DFT results

RPBE predicts that LiF (lithium fluoride) has a zone-center transverse-optic mode frequency ω_TO of 228 cm^-1. Experiment gives it a zone-centre TO phonon of 307 cm⁻¹ (cubic).
vdW-DF2 predicts that B1 lithium hydride has a zone-center transverse-optic mode frequency ω_TO of 476 cm^-1. As measured, it has a zone-centre TO phonon of 590 cm⁻¹ (not a low-temperature value).